## CsMg₄Sb₃ [P4/mmm], at 2 GPa
DFT-r2SCAN results
lowest optical phonon at the zone centre (negative if imaginary): 53.04 cm⁻¹

## ordered Cd₀.₂₅Zn₀.₇₅S₀.₇₅Te₀.₂₅ [P3m1], at 0.5 GPa
Stillinger-Weber (force field) results
lowest optical phonon at the zone centre (negative if imaginary): 57.64 cm⁻¹

## Ca₃TaO₄ [P2/c]
DFT-HSE06 results
lowest optical phonon at the zone centre (negative if imaginary): -115.8 cm⁻¹

## Mg₂YPd₂ [I4/mmm]
DFT-HSE06 results
lowest optical phonon at the zone centre (negative if imaginary): 89.97 cm⁻¹

## Ge₃S₅Se [Cm]
HSE06+D3(BJ) results
lowest optical phonon at the zone centre (negative if imaginary): 74.83 cm⁻¹

## ordered BaSi₀.₅Ge₀.₅O₃ [P2₁]
DFT-r2SCAN results
remark: doubtful: this method may have relaxed the cell to another structure than the given one
lowest optical phonon at the zone centre (negative if imaginary): 47.63 cm⁻¹

## SrHg2Mg2 [I4/mmm]
MACE-MPA-0 (machine-learned potential) results
lowest optical phonon at the zone centre (negative if imaginary): 48.24 cm⁻¹

## CsZnSb [P6̄m2]
DFT-HSE06 results
lowest optical phonon at the zone centre (negative if imaginary): 53.09 cm⁻¹